{"compound": "I⁻ formation from gaseous SiBrI2 by electron-induced ion-pair dissociation, leaving SiBrI⁺", "method": "r2SCAN-D4//ωB97X-D3(BJ)", "remark": "not checked against measurements", "thermochemical threshold energy at 0 K [eV]": 7.47}
{"compound": "amorphous Ga-Zn-O with Ga:Zn = 1:5", "system": "O atom (bonded to 1 Ga and 2 Zn; 3.94 Å from the defect) at interstitial H (charge -1; as H on metal; nearest metals Ga at 1.6 Å, Zn at 2.0 Å, Zn at 2.8 Å, Zn at 2.9 Å and Zn at 3.1 Å)", "method": "DFT (r2SCAN)", "remark": "such values missed their lab check; a learned potential made the glass; usually not the lowest form at this charge; includes a lasting rearrangement of the glass; the sign means little, as η is near 1", "quadrupole coupling C_Q of ¹⁷O [MHz]": -4.41, "field-gradient asymmetry η": 0.97}
{"compound": "amorphous InGaZnO_x (In/Ga/Zn molar ratio 4/1/1)", "system": "In atom (neighbours O at 2.13, 2.15, 2.17 and 2.24 Å; H at 1.77 Å; nearest metal In at 3.08 Å; 1.77 Å from the defect) at interstitial H (charge -1; as H on metal; nearest metals In at 1.8 Å, In at 2.5 Å, In at 2.9 Å, Zn at 3.3 Å and Zn at 3.5 Å)", "method": "HSE06 ΔSCF on r2SCAN geometries", "remark": "not checked against measurements; a learned potential made the glass; usually not the lowest form at this charge; includes a lasting rearrangement of the glass; without the cell's charged background, about 0.2 eV higher per unit of positive charge", "core-level In 3d binding-energy shift (relative to its element's mean in the defect-free film) [eV]": -0.26}
{"compound": "monoclinic (P21/c) Hf0.5Zr0.5O2 with Sc on 6.25% of the cation sites and compensating vacancies on 1.56% of the O sites", "system": "clamped to the polar phase's (001) plane at -1% biaxial strain, in its own lowest orientation, one quasi-random Hf15Zr15Sc2O63 cell", "method": "r2SCAN+rVV10", "monoclinic angle [degrees]": 98.3, "volume per cation site [Å³]": 34.01, "mean in-plane stress (positive if tensile) [GPa]": -5.2}
{"compound": "NiAl", "space_group": "Pm-3m", "system": "free-standing 0.72 nm thick (100) film, 5-atomic-layer slab, Al termination on both surfaces, 300 K, current ∥ [011]", "method": "RPBE on rescaled r2SCAN geometries", "remark": "not checked against measurements; a slightly lower magnetic state may exist", "ballistic conductance per width [G₀/nm]": 12.0, "ballistic conductance per cross-sectional area [×10¹⁵ S/m²]": 1.28, "ratio to the bulk's ballistic conductance per area": 1.28, "ratio to the bulk's conductivity (at the same constant relaxation time)": 1.17}
{"compound": "ZB GaAs", "system": "substitutional Mo on the Ga site, defect conc. 1E20/cm3, q = +1, 2 unpaired e⁻, excl. free-carrier scattering", "method": "PBEsol (partly with r2SCAN force constants) + T-matrix and Boltzmann transport", "remark": "the same calculation in r2SCAN missed its lab check on dopants that give free carriers; the defect's scattering is probably a little low; leaves out scattering by the defect's spin or reorientation; from a small supercell, whose images affect the defect strongly", "mean phonon-defect scattering rate from the force-constant change alone (0.5 THz) [ns⁻¹]": 0.033, "mean phonon-defect scattering rate from the force-constant change alone (1 THz) [ns⁻¹]": 0.78, "mean phonon-defect scattering rate from the force-constant change alone (1.5 THz) [ns⁻¹]": 7.7, "mean phonon-defect scattering rate from the force-constant change alone (2 THz) [ns⁻¹]": 31, "mean phonon-defect scattering rate from the force-constant change alone (3 THz) [ns⁻¹]": 39, "mean phonon-defect scattering rate from the force-constant change alone (4 THz) [ns⁻¹]": 8.5}
{"compound": "amorphous MoO3 surface bearing 4.1 OH groups per square nanometer, a model of the native oxide on Mo metal", "system": "reaction MoCl5 → MoCl4* + Cl* at a full inhibitor layer of ethanol (bound by EtOH + OH* → C2H5O* + H2O; 3.4 per nm²), less one molecule per cell,, A = 1.46 nm² per cell", "method": "optB88-vdW//r2SCAN+rVV10", "remark": "not checked against measurements; from a constrained structure, not a true saddle; one patch of a glass that a learned potential made; the top may be a constrained point on the way into the layer", "transition-state energy (relative to the separated reactants) [eV]": -0.79, "shift of the transition-state energy by the inhibitor (inhibited less uninhibited surface, each at its best site) [eV]": 0.09}
{"compound": "amorphous InGaZnO_x (In/Ga/Zn molar ratio 3/1/1)", "system": "O atom (of a hydroxyl; neighbours Ga at 1.90 Å (which has 4 O), Zn at 2.00 Å (4 O); H at 0.974 Å; 0.97 Å from the defect) at interstitial H (charge -1; as a hydroxyl; nearest metals Ga at 2.4 Å, Zn at 2.7 Å, Ga at 2.8 Å, Zn at 2.8 Å and Zn at 3.0 Å)", "method": "DFT (r2SCAN)", "remark": "not checked against measurements; a learned potential made the glass; it may ionize in a larger cell; metals trap two of the electrons, and in HSE06 such forms are almost never as stable as charge +1; includes a lasting rearrangement of the glass; without the cell's charged background, about 0.2 eV higher per unit of positive charge; with the core hole its sign may differ", "initial-state O 1s binding-energy shift (relative to its element's mean in the defect-free film) [eV]": 0.65, "initial-state O 1s binding-energy shift (relative to the same atom without the defect) [eV]": 0.65}
{"compound": "InGaZnO4", "space_group": "P2/m", "system": "substitutional Re on the Ga site, Ga and Zn ordered in rows, charge +3, spin 1/2, about Cs symmetry, nucleus: Zn with 4 O at 1.91 to 2.10 Å, 3.34 Å from the atom with the most spin, mean of 2 alike", "method": "hybrid DFT (HSE06)", "remark": "the isotropic part lacks core polarization", "principal ⁶⁷Zn hyperfine value (smallest in size) [MHz]": 1.73, "principal ⁶⁷Zn hyperfine value (middle in size) [MHz]": 1.81, "principal ⁶⁷Zn hyperfine value (largest in size) [MHz]": 2.20}
{"compound": "Ti(OiPr)4 adsorbed on Ge(100)-(2×1), with one H on each dimer atom", "system": "non-dissociative adsorption, θ = 0.39 nm⁻²", "method": "ωB97M-V//r2SCAN+rVV10", "remark": "not checked against measurements", "adsorption energy (negative if bound) [eV]": -0.89}
{"compound": "amorphous Al2O3 with 7.2 OH/nm²", "system": "reaction Hhfac → hfac* + H* (by O-H scission; Hhfac = hexafluoroacetylacetone (enol)), 10 Pa gas pressure, 1.11 nm² cell", "method": "transition-state theory on ωB97M-V//r2SCAN+rVV10", "remark": "r2SCAN+rVV10 missed its lab check on sticking probabilities; no saddle was found; one patch of a glass that a learned potential made; the path is probably at a poor site; the product can fall back, so it assumes a further step that takes 1 s; the slab has a lower form; with estimated vibrations", "log10 of the net rate per site in s⁻¹, ignoring competing reactions (150 °C)": -4.1, "log10 of the net rate per site in s⁻¹, ignoring competing reactions (250 °C)": -6.1, "log10 of the net rate per site in s⁻¹, ignoring competing reactions (350 °C)": -7.6, "log10 of the net rate per site in s⁻¹, ignoring competing reactions (450 °C)": -8.7}
{"compound": "splitting of surface-bound AlH2(acac) into AlH2 and acac adsorbates on the RhAl(110) surface terminated by aluminum and rhodium", "system": "acac: acetylacetonate", "method": "harmonic transition-state theory on RPBE//rev-vdW-DF2", "remark": "the barrier may be too low, as DFT didn't follow the whole path", "log10 of the forward rate constant in s⁻¹ (200 °C)": -30.7, "log10 of the forward rate constant in s⁻¹ (300 °C)": -23.0, "log10 of the forward rate constant in s⁻¹ (400 °C)": -17.6, "log10 of the backward rate constant in s⁻¹ (300 °C, per site at unit coverages)": -1.7, "log10 of the reaction probability per collision from the gas (300 °C)": -21.1}